Calculated properties

1. short-circuited Ru(0001)/Hf0.5Zr0.5O2(111)/Ru(0001) capacitor with a polar Pca2_1 film, 6 cation planes thick, ordered alloy, hcp Ru strained to fit the film, abrupt single-domain model, polarization counted from cubic fluorite, polarized from bottom to top, with one added H atom just above cation plane 4 from the bottom (by its place in the cubic fluorite), one per 45 Å², neutral cell: r2SCAN+rVV10 (remark: not checked against measurements) formation energy of the added H (relative to H2 at 0 K, uncorrected) 0.74 eV, number of electrons that the defect gives the bottom electrode's own atoms (Bader) 0.08, number of electrons that the defect gives the top electrode's own atoms (Bader) 0.23, Bader charge of the added H 0.61 e